Q: What does r2SCAN give for Ag2MnS3 (#9)?
A: The D(E_F) is 0.39 per eV per atom.

Task: estimate the r2SCAN result for LiEuLuSe3 (#12).
Answer: D(E_F) 0.16 per eV per atom

Task: estimate the r2SCAN result for Y2ScRhGa3Ge2 (#38).
Answer: D(E_F) 0.25 per eV per atom

Q: What does r2SCAN give for Ti6Co5Cu (Immm)?
A: The D(E_F) is 0.64 per eV per atom.

Task: estimate the r2SCAN result for Zr2NiPt (#11).
Answer: D(E_F) 0.45 per eV per atom

Q: What does r2SCAN give for Ni3Cu2Si2 (R-3m)?
A: The D(E_F) is 0.34 per eV per atom.

Task: estimate the r2SCAN result for Ni15SnGe4 (P4/mmm).
Answer: D(E_F) 0.46 per eV per atom

Task: estimate the r2SCAN result for Hf4C2SbTe (#187).
Answer: D(E_F) 0.30 per eV per atom

Q: What does r2SCAN+rVV10 give for C12H2AgCl2N4 (#13)?
A: The D(E_F) is 0.092 per eV per atom.

Q: What does r2SCAN give for Y2Pd3Ga5 (#36)?
A: The D(E_F) is 0.38 per eV per atom.

Q: What does r2SCAN give for B2 YbAu?
A: The D(E_F) is 0.98 per eV per atom.

Task: estimate the r2SCAN result for Cu6GaSi (P-6m2).
Answer: D(E_F) 0.30 per eV per atom

Task: estimate the r2SCAN result for Ta2FeRu5B2 (P4/mbm).
Answer: D(E_F) 0.33 per eV per atom

Q: What does r2SCAN give for ScMoSi (#62)?
A: The D(E_F) is 0.50 per eV per atom.

Q: What does r2SCAN+rVV10 give for K6HgO2 (#162)?
A: The D(E_F) is 0.36 per eV per atom.

Task: estimate the r2SCAN result for MoSi (#63).
Answer: D(E_F) 0.41 per eV per atom

Task: estimate the r2SCAN result for NbZnAl (Imma).
Answer: D(E_F) 0.12 per eV per atom

Q: What does r2SCAN give for Hf2V3Ge (P63/mmc)?
A: The D(E_F) is 0.48 per eV per atom.

Task: estimate the r2SCAN result for TiTa6Sn (Amm2).
Answer: D(E_F) 1.00 per eV per atom

Task: estimate the r2SCAN result for Sc7AsS5 (#63).
Answer: D(E_F) 0.50 per eV per atom

Task: estimate the r2SCAN+rVV10 result for 1T-CoSe2.
Answer: D(E_F) 0.55 per eV per atom

Q: What does r2SCAN give for Hf3IrCu2Al3 (P-62m)?
A: The D(E_F) is 0.59 per eV per atom.

Task: estimate the r2SCAN+rVV10 result for Ba4BiP (#123).
Answer: D(E_F) 0.49 per eV per atom

Task: estimate the r2SCAN result for SmCoAsO (#129).
Answer: D(E_F) 0.23 per eV per atom

Task: estimate the r2SCAN result for ThNi2Ge2 (#139).
Answer: D(E_F) 0.50 per eV per atom

Task: estimate the r2SCAN result for La2Cu3 (#64).
Answer: D(E_F) 0.70 per eV per atom

Task: estimate the r2SCAN result for Ce2YN3 (#71).
Answer: D(E_F) 0.74 per eV per atom

Q: What does r2SCAN give for HfTaCAs (#186)?
A: The D(E_F) is 0.16 per eV per atom.

Task: estimate the r2SCAN result for Sr2RhPd3Ga4 (P-4m2).
Answer: D(E_F) 0.40 per eV per atom

Task: estimate the r2SCAN result for Zr2Cu4As5 (I4/mmm).
Answer: D(E_F) 0.22 per eV per atom

Task: estimate the r2SCAN result for Y5Co2Pd (#140).
Answer: D(E_F) 0.79 per eV per atom

Task: estimate the r2SCAN+rVV10 result for Y6GaTe3S2 (#12).
Answer: D(E_F) 0.39 per eV per atom